DFT results

| Compound | Symmetry | Theory | Largest spin magnetic moment in an atom-centered sphere [Bohr magnetons] | avg. spin splitting (VBM − 1 eV to VBM) [eV] | Average spin splitting in the lowest 1 eV of unoccupied states [eV] | Total energy of the lowest non-AM ordering minus that of the lowest AM ordering [meV per magnetic atom] |
|---|---|---|---|---|---|---|
| RuSbO4 | I41md | DFT (r2SCAN) | 0.56 | 0.089 | 0.013 | 1.8 |